According to r2SCAN ΔSCF on r2SCAN+rVV10 geometries, a Co atom (in C11H10Co2O5; bonded to 4 C, and to 4 Co of the surface) of the adsorbed product of the step CCTBA → CO* + C11H10Co2O5* (CCTBA dissociates at its Co-C bond) on bare Co(0001) slab (adsorption density 1.19 nm⁻²) (remark: not checked against measurements; the product may have lower forms; about the mean of a spin-split line; less sure for a transition metal in a compound) has a core-level Co 2p3/2 binding-energy shift (relative to Co bonded to 5 C and Co in gaseous CCTBA, after adding the adsorbate-free surface's work function) of -2.88 eV, an initial-state part of the Co 2p3/2 shift (relative to Co bonded to 5 C and Co in gaseous CCTBA, after adding the adsorbate-free surface's work function) of -0.50 eV and a final-state (screening) part of the Co 2p3/2 shift (relative to Co bonded to 5 C and Co in gaseous CCTBA, after adding the adsorbate-free surface's work function) of -2.38 eV.
According to RPBE ΔSCF on r2SCAN+rVV10 geometries, a surface Co atom (bonded to 7 Si, and to Br of the adsorbate; 0.5 Å below the adsorbate-free surface's top heavy atom; one of 2 alike) beside intact adsorbed TiBr4 on bare CoSi2(111), ending in a Si-Co-Si trilayer (coverage 0.91 per nm²) (remark: its lab check passed, but had no case like this; partly dissociated, with a bond stretched by over 18%; at best metastable, as a reacted form is lower) has a Co 2p3/2 binding energy shift relative to the substrate peak of -0.33 eV.